| formula | case | method | interlayer spacing between layers 1 and 2 from the bottom (nearest atomic planes) [Å] | interlayer spacing between layers 2 and 3 from the bottom (nearest atomic planes) [Å] | interlayer spacing between layers 3 and 4 from the bottom (nearest atomic planes) [Å] |
|---|---|---|---|---|---|
| GaSe multilayer of 4 layers with stacking sequence AbbA, BccB, CbbC, BaaB | sites labeled bottom to top, uppercase for anions and lowercase for cations | r²SCAN+rVV10 | 3.309 | 3.330 | 3.309 |